DFT results

| formula | method | remark | result |
|---|---|---|---|
| the reaction of HF with H3Si-OCH3 | CCSD(T) (PySCF, basis: def2-TZVPD) | - | ΔE‡ 0.724 eV |
| FH2Si–NH2 bond insertion by GaH | ωB97M-V (Psi4) | - | barrier to insertion 73.56 kJ mol⁻¹ |
| a (21-30) grain boundary in Ru, second form, with C in hole 1 | HSE06 (our DFT code, on a learned potential's structure, mesh ang: 24) | - | energy of segregation per defect -1.55 eV |
| compound H2FSi–OSiF3 | ωB97M-V (PySCF, basis: jul-cc-pV(5+d)Z) | - | energy of reaction with atomic F -0.607 eV |
| amorphous Ti0.50(Si,Ge)0.50 contact to Si0.5Ge0.5 with Ga replacing Ge in the film (wide sample 3, site 17, neighbouring atoms 5 Ti, 1 Ge and 3 Si) | HSE06 + SOC | - | impurity segregation energy from the bulk -0.56 eV; change in n-type Schottky barrier height -0.001 eV |
| Σ19(331) grain boundary in Ir with O at interstitial site 1 | r2SCAN (VASP, on a learned potential's structure, cutoff ev: 450, mesh ang: 32) | - | energy of segregation per defect -1.63 eV; specific grain-boundary energy -0.17 J/m^2 |
| H3Si-OSiF fragmentation with release of SiO | MP2 (Psi4) | - | ΔE‡ 1.764 eV |
| F-doped Co Σ19(331) grain boundary (large-volume substitutional site) | r2SCAN (our DFT code, cutoff ev: 600, lead ang: 28) | - | specific GB resistivity γ 1.544 fΩ m² |
| O-Si(IV)-O hopping route for selenium at the Si(001)/SiO2 boundary strained to -0.2% (structure A, around site #21, 144° and 139° Si-O-Si angles) | r2SCAN (VASP, relaxed, spin orbit: False, test path: True) | - | E_m 0.88 eV |
| O2 on 1 ML Mo/W(110) with 3/8 ML coadsorbed oxygen (beside the pair) | BEEF-vdW (Quantum ESPRESSO) | - | dissociation barrier of O2 0.00 eV; dissociative adsorption energy of O2 -7.14 eV; surface work function φ prior to O2 adsorption 5.28 eV |
| oxygen adlayer formed by exposing Zr(0001) to 30 langmuirs of O2 at 400 K | kinetic Monte Carlo on the mean of r2SCAN and BEEF-vdW | a bulk oxide is more stable | oxygen coverage θ_O 0.83 ML |
| a (31-40) grain boundary in Ru with O for its tight atom | r2SCAN (CP2K, on a learned potential's structure, mesh ang: 28, transmission mesh ang: 130) | - | specific GB resistivity γ 0.925 fΩ m² |
| a Σ3 twist (110) grain boundary in Cu | r2SCAN (VASP, on a learned potential's structure, cutoff ev: 450, mesh ang: 45) | - | specific grain-boundary energy 0.819 J/m^2 |
| Rh Σ5(210) GB with Cl substituting for Rh at the expanded site | LDA (SIESTA, on a learned potential's structure, single-ζ) | - | specific GB resistivity γ 0.634 fΩ m² |
| substitutional P on Si site 1 (2 Ge and 2 Si neighbors) in layer 4 of the a-Ti0.62(Si,Ge)0.38/Si0.5Ge0.5 interface (sample 2) | HSE06 + SOC | - | impurity segregation energy from the bulk -0.71 eV; change in n-type Schottky barrier height -0.774 eV |
| GB in Ru with boundary plane (10-12) | r2SCAN (our DFT code, on a learned potential's structure, mesh ang: 45) | - | specific grain-boundary energy 1.003 J/m^2 |
| O atom jumping along Si(0)–Si(III)–O in Si(110)/SiO2 interface model H (entry 52, d(Si–Si) = 2.31 Å, ∠Si–O–Si = 146°) at a strain of +1.0% | r2SCAN (VASP, on a learned potential's structure, mesh: 2) | - | E_form vs. the atom in crystalline Si -1.29 eV |
| B hopping along Si³⁺-NH(for O)-Si⁴⁺ at a Si(110)/SiO2 interface, model E (across 2: Si-O-Si 121°) with charge +1 | HSE06 (VASP, on relaxed structures, arrangements: 3) | - | total-energy change for the migration step -0.210 eV |
| Mo Σ7(123) GB + O_i (site 1) | r2SCAN (CP2K, on a learned potential's structure, transmission mesh ang: 130) | - | specific GB resistivity γ 1.108 fΩ m² |
| substitutional As on Si site 2 (2 Ge and 2 Si neighbors) in layer 3 of the a-Ti0.50(Si,Ge)0.50/Si0.5Ge0.5 interface (sample 12) | r2SCAN (our DFT code, on VASP's structure) | - | impurity segregation energy from the bulk -0.65 eV; change in n-type Schottky barrier height -0.830 eV |
| O/Re(0001) at +3% strain | the mean of r2SCAN and BEEF-vdW | - | E_ad of O at 1/4 ML coverage -3.76 eV; differential E_ad of O (θ from 1/4 to 1/2 ML) -3.63 eV; Δφ(θ = 1/4 ML) 0.09 eV; O–surface stretching frequency at 1/4 ML 518 cm⁻¹; energy of surface–subsurface layer interchange in the presence of chemisorbed O 0.00 eV/atom |
| B hopping along Si¹⁺-O-Si⁴⁺ at a thick Si(001)/SiO2 interface, model C (across 19: Si-O-Si 144°) | HSE | - | E_form vs. the atom in crystalline Si 2.99 eV; total-energy change for the migration step 0.490 eV; E_m 1.40 eV |
| Si hopping along Si⁰-Si³⁺-O at a Si(001)/SiO2 interface, model A (entry 1: Si-Si 2.39 Å, Si-O-Si 118°) | HSE06 (VASP, on relaxed structures, arrangements: 3) | - | E_form vs. the atom in crystalline Si 3.58 eV |
| W Σ3(112) GB with interstitial N at site 1 | r2SCAN (our DFT code, on a learned potential's structure, grain ang: 20, mesh ang: 48, relaxed ang: 12) | - | energy of segregation per defect -1.83 eV; specific grain-boundary energy -1.54 J/m^2 |